Calculated properties

We ran r2SCAN on a (100)-oriented surface of cadmium iridium oxide CdIr3O8 [Cmmm] and found that its γ_surf is 0.97 J/m^2.